Calculated properties

HSE06 run on bixbyite yttrium oxide, substitutional nickel on the yttrium site, on the Y site with 6 O neighbours at a mean 2.28 Å, net spin 0 μB at charge +1 and 1 μB at charge 0 finished: (+1/0) donor level above the valence band = 1.05 eV, (+1/0) donor level below the conduction band = 4.61 eV
r²SCAN run on Cl at the coincidence interface of Ru(0001) with Ta-terminated WC-type TaN(0001), substituting for Ru 1.2 Å from the interface plane, one solute atom per 1.01 nm², matched at 16:13 surface cells, rotated by 13.9°, TaN strained by 2.2% and 2.2% (remark: not checked against measurements; an idealized interface, with no sites tried inside the TaN) finished: impurity segregation energy with respect to the substitutional position in bulk Ru (negative = attractive) = -1.37 eV
DD-PBE0 on HSE06 geometries run on zinc-blende gallium phosphide, substitutional cadmium on the gallium site neighboring a hydrogen interstitial defect, charge -1, spin 1/2, about C3v symmetry, nucleus: Ga with 4 P at 2.36 to 2.37 Å, 2.97 Å from the atom with the most spin, mean of 3 alike (remark: this charge is never the stable one; the isotropic part lacks core polarization) finished: A_iso(⁶⁹Ga) = 36.9 MHz, anisotropic part (A∥ − a_iso)/2 of the ⁶⁹Ga hyperfine interaction = 0.19 MHz
binary-encounter-Bethe (BEB) theory on Hartree-Fock orbitals with an ωB97M-V threshold run on gaseous SnMe2(SiH3), name: dimethyl(silyl)tin (remark: this method missed its lab check) finished: maximum total ionisation cross section by electron impact = 14.9 Å²
ωB97M-V/SMD//B3LYP-D4 run on the first intermediate in the aqueous oxidation of the Ge-Si bond of GeH(SiH3)(OH)-SiH3 (a cluster model of SiGe) by H2O2 with F⁻, 3 further explicit waters, etchant at 1 mol/L, its parts already together, multistep oxidation; at this point: with the bond whole finished: WBI(Ge–Si_leaving) = 0.86, partial charge on the central Ge from IAO population analysis = 0.38 e, IAO atomic charge on the departing Si atom = 0.61 e
r²SCAN run on wurtzite aluminum nitride, substitutional scandium on the aluminum site neighboring the nitrogen self-interstitial, charge -3, atom: N with 5 Al at 1.91 to 2.03 Å, 1 Sc at 2.12 Å and 3 N at 2.28 to 2.33 Å, part of the defect finished: ground-state q_Bader(N) = -2.30 e, change in N Bader charge relative to the perfect crystal = 0.10 e
r²SCAN+rVV10 run on pristine monoclinic HfO2(-111), C atom (bonded to 3 H and N; one of 6 alike) of intact adsorbed SiH(NMe2)3, coverage 0.76 per nm² finished: d_C-H = 1.09 Å, d_C-N = 1.48 Å, height along the surface normal, measured from the adsorbate-free slab's topmost heavy atom = 2.1 Å
HSE06 at r²SCAN's lattice run on wurtzite gallium nitride, substitutional boron on the gallium site neighboring a lithium interstitial defect, charge +1, Cs symmetry, local vibrational mode: the 2nd highest of 9 (remark: may lie within the host's longitudinal optical band) finished: harmonic vibrational frequency = 782 cm^-1
transition-state theory on PBEsol with r²SCAN+rVV10's prefactor run on single Ni adatom on graphene under 3% of biaxial tension (remark: the same calculation in r2SCAN+rVV10 missed its lab check on barriers) finished: Γ_hop per path in the easiest direction at 25 °C = 76000 s⁻¹, Γ_hop per path in the easiest direction at 100 °C = 2.7e+06 s⁻¹, Γ_hop per path in the easiest direction at 250 °C = 1.6e+08 s⁻¹, Γ_hop per path in the easiest direction at 400 °C = 1.5e+09 s⁻¹
ωB97X-D3(BJ) run on the reactant complex of the gas-phase abstraction W(CH3)6 + OH → W(CH2)(CH3)5 + H2O, doublet finished: carbon–hydrogen distance for the bond that the reaction cleaves = 1.10 Å, C-H MBO (bond broken on reaction) = 0.93, O-H bond distance (bond that forms during the reaction) = 2.33 Å, O-H Mayer bond order (bond formed by the reaction) = 0.00
r²SCAN+rVV10 run on β-Si3N4(0001) (NH2: 6.0/nm², NH: 6.0/nm²), reaction N-H* + SiMe(OMe)3 → N-SiMe(OMe)2* + MeOH (first ligand exchange), 1.50 nm² cell (remark: charges from the smooth valence density) finished: AIM charge of the reacting N atom in the transition structure = -1.90 e, AIM charge of the reacting H atom in the transition structure = 0.56 e, AIM charge of the reacting Si atom in the transition structure = 3.05 e, AIM charge of the reacting O atom in the transition structure = -1.24 e
r²SCAN run on In-Ga-Zn oxide (amorphous, 3:2:1 metal atomic ratio), O atom (bonded to 2 In and 1 Ga; 3.77 Å from the defect) at interstitial H (charge +1; as a hydroxyl; nearest metals Ga at 2.5 Å, In at 2.7 Å, Zn at 2.8 Å, Ga at 3.1 Å and In at 3.1 Å) (remark: such values missed their lab check; a learned potential made the glass; includes a lasting rearrangement of the glass) finished: electric quadrupole coupling constant C_Q of the O-17 nucleus = -3.64 MHz, electric-field-gradient (EFG) asymmetry η = 0.79